{"formula": "gaseous SiCl2(py)", "case": "name: dichloro(pyridine)silicon", "xc": "ωB97M-V without VV10//ωB97X-D3(BJ)", "remark": "not checked against measurements", "mean static electronic polarizability [Å³]": 18.6}
{"formula": "bare W(110)", "case": "reaction Ta(NMe2)5 → Ta(NMe2)4* + NMe2* (Ta(NMe2)5 = pentakis(dimethylamido)tantalum), 1.13 nm² cell, gas at 10 Pa", "xc": "transition-state theory on optB88-vdW//r2SCAN+rVV10", "remark": "r2SCAN+rVV10 missed its lab check on sticking probabilities", "log10 of the reverse rate constant in s⁻¹ (250 °C)": -4.1, "log10 of the reaction probability per collision (250 °C)": 0.0}
{"formula": "perovskite SrTiO3 with 2 interstitial H and 1 Sr vacancy in 8 formula units", "case": "lowest arrangement found, stress-free, space group Pm, pseudocubic axes a ≤ b ≤ c, single domain at 0 K and fixed strain", "xc": "LDA", "remark": "the same calculation in r2SCAN+rVV10 missed its lab check; the cell is polar, so this may be a frozen ferroelectric's response; omits the quantum motion that keeps real SrTiO3 non-polar", "mean static permittivity": 99.4, "static permittivity along a": 141, "static permittivity along b": 114, "static permittivity along c": 43.6}
{"formula": "interstitial C near the interface of SiO2 on 4H-SiC(11-20)", "case": "0.9 Å into the 4H-SiC from interface 1, bonded to 1 C + 2 Si at charge +2, bonded to 1 C + 3 Si at charge -2", "xc": "r²SCAN", "remark": "one site in one model; one charge is only metastable; a lower state of another sort isn't counted; the defect moves or rebonds away from this site; not converged with the cell's size; the same calculation in HSE06 missed its lab check", "transition level above valence band of 4H-SiC (0/-2) [eV]": 3.04}
{"formula": "otherwise H-covered Si(110)", "case": "reaction SiHCl3(g) → SiHCl2* + Cl* (dissociative adsorption) at two top atoms that surface each other across a trough (bare Si and bare Si), 1.25 nm² cell", "xc": "transition-state theory on RPBE//r2SCAN+rVV10", "remark": "r2SCAN+rVV10 missed its lab check on barriers", "log10 of the rate of crossing the barrier in s⁻¹ (from the gas at 1 Torr, per free site, 400 °C)": -4.0, "log10 of the rate of crossing the barrier in s⁻¹ (from the gas at 1 Torr, per free site, 600 °C)": -2.7, "log10 of the rate of crossing the barrier in s⁻¹ (from the gas at 1 Torr, per free site, 800 °C)": -1.8, "log10 of the rate of crossing the barrier in s⁻¹ (from the gas at 1 Torr, per free site, 1000 °C)": -1.2}
{"formula": "stacking fault on (1 1 0) with displacement vector 1/4[1 -1 1] in C11b WSi2", "xc": "r²SCAN", "remark": "not checked against measurements", "stacking fault energy [J/m²]": 0.521}
{"formula": "Al3Nb", "sg": "I4/mmm", "case": "0.2 at.% excess Al, D022 structure", "xc": "r2SCAN + transition-state theory with r2SCAN vibrations", "remark": "this method missed its lab check on diffusion in compounds; leaves out a mechanism that could be faster; a lower path may exist", "Arrhenius activation energy at 300 °C of the net-transport (not tracer) diffusivity of whole formula units (in the basal plane) [eV]": 4.62, "log10 of the net-transport (not tracer) diffusivity of whole formula units in cm²/s at 100 °C (in the basal plane)": -63.6, "log10 of the net-transport (not tracer) diffusivity of whole formula units in cm²/s at 300 °C (in the basal plane)": -41.9, "log10 of the net-transport (not tracer) diffusivity of whole formula units in cm²/s at 400 °C (in the basal plane)": -35.8, "prefactor of the net-transport (not tracer) diffusivity of whole formula units (in the basal plane) [cm²/s]": 0.06, "activation volume of the net-transport (not tracer) diffusivity of whole formula units (in the basal plane) [atomic volumes]": 0.21}
{"formula": "gaseous IrO2F", "case": "name: fluorodioxoiridium", "xc": "ωB97M-V//ωB97X-D3(BJ)", "remark": "not checked against measurements; unsure, as CCSD(T) disagrees", "vertical electron affinity [eV]": 2.46}
{"formula": "alpha-Al₂O₃", "case": "hafnium substitutional on aluminum (Hf_Al), M_tot = 0 μ_B at q = -1, M_tot = 1 μ_B at q = -2", "xc": "HSE06", "remark": "such values missed their lab check", "emission width at 0 K (hole capture at charge -2) [eV]": 0.68}
{"formula": "the gas-phase reaction [MoF4]2 → 2 MoF4", "xc": "r2SCAN-D4//PBE0-D3(BJ)", "remark": "not checked against measurements; a ground state's spin is unsure", "dissociation enthalpy at 298 K [kJ/mol]": 99.8}
{"formula": "amorphous MoO₃ with 4.1 OH/nm² (model of the native oxide on Mo)", "case": "reaction aniline → NHPh* + H* (by N-H scission), supercell area 1.46 nm², p_gas = 10 Pa", "xc": "transition-state theory on HSE06-D3(BJ)//r2SCAN+rVV10", "remark": "r2SCAN+rVV10 missed its lab check on sticking probabilities; a spin crossing wasn't calculated; an electron probably moves on adsorption; its electronic state is in doubt; one patch of a glass that a learned potential made; the adsorbed molecule is an ion; the path was followed in a higher electronic state; the product can fall back, so it assumes a further step that takes 1 s; with estimated vibrations", "log10 of the net rate per site in s⁻¹, ignoring competing reactions (150 °C)": -11.4, "log10 of the net rate per site in s⁻¹, ignoring competing reactions (250 °C)": -9.9, "log10 of the net rate per site in s⁻¹, ignoring competing reactions (350 °C)": -10.3, "log10 of the net rate per site in s⁻¹, ignoring competing reactions (450 °C)": -10.8}
{"formula": "gaseous tricarbonyl(nitrosyl)cobalt (Co(CO)3(NO))", "case": "Co atom (bonded to N and 3 C), molecule in isolation", "xc": "r2SCAN ΔSCF on r2SCAN+rVV10 geometries", "remark": "less sure for a transition metal in a compound", "core-level Co 2p3/2 binding-energy shift (relative to Co bonded to 7 C in gaseous CoCp(CO)2) [eV]": 1.29, "initial-state part of the Co 2p3/2 shift (relative to Co bonded to 7 C in gaseous CoCp(CO)2) [eV]": 1.53, "final-state (screening) part of the Co 2p3/2 shift (relative to Co bonded to 7 C in gaseous CoCp(CO)2) [eV]": -0.24}
{"formula": "the reaction CH3CCHCCH3* → CH3CCH* + CH3C* on Al/Ni-terminated NiAl(110)", "xc": "r2SCAN+rVV10//rev-vdW-DF2", "remark": "the same calculation in rev-vdW-DF2 missed its lab check", "activation barrier from the adsorbed reactant [eV]": 0.77}
{"formula": "Cl-covered Si(001)-2×1", "case": "reaction H(g) + Cl* → HCl(g) (abstraction by a radical) at a surface Ge atom next to Si, 2.36 nm² cell", "xc": "HSE06-D3(BJ)//r2SCAN+rVV10 with a ωB97M-V cluster correction", "remark": "not checked against measurements", "adsorption energy before reaction (negative if bound) [eV]": 0.01, "reaction energy (from the separated reactants to the separated products) [eV]": -0.90, "reaction energy (from the separated reactants to the adsorbed products, before desorption) [eV]": -1.04, "desorption energy of the gaseous product [eV]": 0.14}
{"formula": "amorphous InGaZnO4 (cooled at 270 K/ps)", "case": "Ga atom (neighbours O at 1.83, 1.86, 1.86 and 1.88 Å; nearest metal Zn at 3.03 Å), defect-free, quenched sample 2", "xc": "LAK ΔSCF on r2SCAN geometries", "remark": "not checked against measurements; a learned potential made the glass", "core-level Ga 2p binding-energy shift (relative to its element's mean in the defect-free film) [eV]": 0.20}
{"formula": "reaction MoBr* + H* → Mo* + HBr* on Mo/N-terminated β-Mo2N(001)", "xc": "harmonic transition-state theory on optB88-vdW//rev-vdW-DF2", "remark": "the same calculation in rev-vdW-DF2 missed its lab check on barriers; the program warned about an electronic state; probably too high; no saddle, and the path may rise further", "log10 of the forward rate constant in s⁻¹ (200 °C, per site at unit coverages)": -13.1, "log10 of the forward rate constant in s⁻¹ (300 °C, per site at unit coverages)": -8.3, "log10 of the forward rate constant in s⁻¹ (400 °C, per site at unit coverages)": -4.9, "log10 of the backward rate constant in s⁻¹ (300 °C, per site at unit coverages)": 11.8}